Computed values

Compound & Space group & Method & Atomic volume [Å^3/atom] \\
\hline
NaLiFeI$_5$ & C2/c, monoclinic & r2SCAN+U+rVV10 & 37 \\
Mg3Hf2TiN6 & C2/m & r²SCAN & 11 \\
YScHf & Cmcm, orthorhombic & r²SCAN & 26 \\
Fr$_2$PbO$_3$ & Cmcm, orthorhombic & r²SCAN & 24 \\
C$_{26}$H$_{48}$Cl$_2$P$_2$Pd & P1, triclinic & r2SCAN+rVV10 & 8 \\
Au$_{13}$Si$_2$ & P$\bar{1}$, triclinic & r²SCAN & 18 \\
ScPd$_2$In$_2$ & R$\bar{3}$m, rhombohedral & r²SCAN & 19 \\
Hf$_3$Co$_2$Ru & P4/mmm, tetragonal & r²SCAN & 16 \\
Ag$_5$PSe$_4$Br$_2$ & Amm2, orthorhombic & r2SCAN+rVV10 & 24 \\
BaNbF₇ (barium niobium fluoride) & Pa3̄ & r²SCAN & 13 \\
Sr$_2$Co$_2$CP$_2$ & C2/m, monoclinic & r²SCAN & 17 \\
Y8InS4 & I4/m & r2SCAN+rVV10 & 25 \\
V$_5$Ga$_4$ & I4/mmm, tetragonal & r²SCAN & 14 \\
Cu2InBr8 & C2/m & r2SCAN+rVV10 & 31 \\
LaY$_2$Cu$_2$Al$_7$ & R$\bar{3}$m, rhombohedral & r²SCAN & 19 \\
C17H13NO & P-1 & r2SCAN+rVV10 & 9 \\
BaLa$_2$In$_3$ & P4/mmm, tetragonal & r²SCAN & 33 \\
Na$_2$DyTmS$_4$ & P2/m, monoclinic & r²SCAN & 22 \\
CaY$_3$Ag$_4$ & P4/mmm, tetragonal & r²SCAN & 24 \\
Hf$_3$CrPt$_{12}$ & P4/mmm, tetragonal & r²SCAN & 16 \\
Na$_4$LiCe$_3$S$_8$ & R$\bar{3}$m, rhombohedral & r²SCAN & 23 \\
Na$_4$SnCl$_6$ & Cmcm, orthorhombic & r²SCAN & 24 \\
LaY2In & I-4m2 & r²SCAN & 30 \\
RhPt$_4$Zn$_5$ & P4/mmm, tetragonal & r²SCAN & 14 \\
La$_2$IrAuZn$_4$ & Amm2, orthorhombic & r²SCAN & 20 \\
LaAg2Bi2 & Cmcm & r2SCAN+rVV10 & 26 \\
Sr$_2$Ca$_3$Mg & Cmmm, orthorhombic & r²SCAN & 43 \\
RaSr$_3$F$_8$ & Pm$\bar{3}$m, cubic & r²SCAN & 18 \\
GdNpCl$_6$ & C2, monoclinic & r2SCAN+rVV10 & 32 \\
LaCo$_2$C$_2$ & I4/mmm, tetragonal & r²SCAN & 12 \\
TiCu$_8$ & I4/mmm, tetragonal & r²SCAN & 12 \\
RbTlAu$_2$Se$_2$ & Amm2, orthorhombic & r2SCAN+rVV10 & 30 \\